Computed values

SevenNet-0 (machine-learned potential) gives titanium on the tellurium site (TiTe) (4-fold site) in Ga2Te5 in #87 (1 out of 40) a substitution energy of -0.06 eV.

LDA predicts that tellurium on the boron site (TeB) in Ni2B in #140 (1 out of 8) (remark: doubtful: it includes the strain energy of another functional's geometry) has a substitution energy of 4.07 eV.

PBEsol predicts that Fe substituting for Co in CoPtPdCu in P4mm (1 in 8) has a substitution energy of -0.39 eV.

optB86b-vdW gives bismuth on the antimony site (BiSb) in BaInSb in #62 (1 out of 8) (remark: doubtful: it includes the strain energy of another functional's geometry) a substitution energy of 0.30 eV.

r²SCAN+rVV10+SOC gives Mg substituting for In in Hf5NbIn2 in C2/m (1 in 8) (remark: doubtful: it includes the strain energy of another functional's geometry) a substitution energy of 0.69 eV.

HSE06 predicts that sulfur on the oxygen site (SO) in rutile-type IrO2 (1 out of 16) has a substitution energy of 2.00 eV.

vdW-DF-cx predicts that iridium on the cobalt site (IrCo) in TaCoAl5 in #123 (1 out of 4) (remark: doubtful: it includes the strain energy of another functional's geometry) has a substitution energy of -0.61 eV.

r²SCAN predicts that gallium on the aluminum site (GaAl) (next to 3 Ag and 9 Al) in AgAl in #166 (1 out of 16) has a substitution energy of 0.15 eV.

r²SCAN+SOC predicts that arsenic on the tellurium site (AsTe) (site 1 of 3) in Hg6SeTe5 in #3 (1 out of 10) (remark: doubtful: it includes the strain energy of another functional's geometry) has a substitution energy of 1.02 eV.

r²SCAN+SOC predicts that bromine on the selenium site (BrSe) (6-fold site) in Nb3Se4 in #176 (1 out of 24) (remark: doubtful: it includes the strain energy of another functional's geometry) has a substitution energy of 0.90 eV.

r²SCAN gives selenium on the tellurium site (SeTe) in Pt2Bi3Te in #147 (1 out of 6) a substitution energy of 0.07 eV.

PBEsol predicts that nickel on the hafnium site (NiHf) (4-fold site) in Hf3Ge2 in #127 (1 out of 18) has a substitution energy of 1.57 eV.

SevenNet-0 (machine-learned potential) gives arsenic on the mercury site (AsHg) in stannite Cu2HgGeS4 in #121 (1 out of 4) a substitution energy of 0.98 eV.

r²SCAN gives phosphorus on the tellurium site (PTe) in Rb4HfTe4 in #121 (1 out of 16) a substitution energy of 2.31 eV.

r²SCAN gives cadmium on the indium site (CdIn) in ordered In0.25Ga0.75P in #38 (1 out of 4) a substitution energy of 1.20 eV.

PBEsol gives manganese on the cadmium site (MnCd) in hexagonal CdTe (1 out of 18) a substitution energy of 0.93 eV.

PBEsol gives Pb substituting for In (8-fold site) in La3Zn8In3 in C2/m (1 in 6) a substitution energy of 0.24 eV.

PET-MAD-S 1.6 (machine-learned potential) gives indium on the tin site (InSn) in La3Ag4Sn2Ge2 in #12 (1 out of 6) a substitution energy of 0.32 eV.

r²SCAN+rVV10 gives lead on the bismuth site (PbBi) in a sheet of MgBi2Te4 (1 out of 8) (remark: doubtful: it includes the strain energy of another functional's geometry) a substitution energy of 0.26 eV.

PET-OMat-S (machine-learned potential) gives hafnium on the niobium site (Hf_Nb) in VNb2TaC4 in #123 (1 out of 8) a substitution energy of -0.95 eV.

GAM gives Te substituting for P in YNiP2 in I-4m2 (1 in 18) a substitution energy of 1.31 eV.

optB88-vdW gives bismuth on the germanium site (BiGe) in Ni9Ge2As in #123 (1 out of 8) (remark: doubtful: it includes the strain energy of another functional's geometry) a substitution energy of 2.02 eV.

r²SCAN+SOC predicts that zirconium on the yttrium site (ZrY) in Y2RuAgC in #123 (1 out of 12) (remark: doubtful: it includes the strain energy of another functional's geometry) has a substitution energy of 0.35 eV.

PBEsol gives Pb substituting for Hf in cotunnite HfO2 in Pnma (1 in 8) a substitution energy of 8.45 eV.

r²SCAN gives arsenic on the phosphorus site (AsP) in Sr4PSe2 in #63 (1 out of 6) a substitution energy of -0.30 eV.

r²SCAN+rVV10 predicts that fluorine on the carbon site (FC) in Nb3Al2C in #213 (1 out of 4) (remark: doubtful: it includes the strain energy of another functional's geometry) has a substitution energy of -0.76 eV.

LDA gives palladium on the gold site (PdAu) in CaY2Au2CuIn3 in #8 (1 out of 6) (remark: doubtful: it includes the strain energy of another functional's geometry) a substitution energy of 0.02 eV.

r²SCAN+rVV10 predicts that Pt substituting for Ni in RhNiCu2Al4 in C2 (1 in 4) has a substitution energy of -0.66 eV.

PBEsol predicts that arsenic on the germanium site (AsGe) (next to 1 Ga and 2 Ge) in Ca3Ga2Ge4 in #12 (1 out of 12) has a substitution energy of -0.12 eV.

PET-OMAD-S (machine-learned potential) predicts that bromine on the tellurium site (BrTe) in Hf2Te3 in #148 (1 out of 18) has a substitution energy of 0.10 eV.

LDA predicts that arsenic on the selenium site (AsSe) in LiCu2TaSe4 in #111 (1 out of 16) (remark: doubtful: it includes the strain energy of another functional's geometry) has a substitution energy of 2.03 eV.

PET-OMat-S (machine-learned potential) predicts that Bi substituting for Cd (site 5 of 7) in Cd7Se6Te in R3m (1 in 21) has a substitution energy of 1.50 eV.